Cleavage along a (0001) plane doped with Ir at Ru sites in Ru (P6$_{3}$/mmc) (Ir areal density 3.95 nm⁻², i.e. 1 per 4 in-plane primitive cells, uncharged cell, interlayer spacing 2.13 Å at the cut) was studied in r²SCAN (remark: not checked against measurements), where its rigid ΔW$_{sep}$ per Ir atom (doped minus pure crystal) equals -0.28 eV, its peak tensile stress in unrelaxed cleavage equals 39.2 GPa and its relative change in maximum cleavage stress compared with the pristine crystal equals -1.0 %.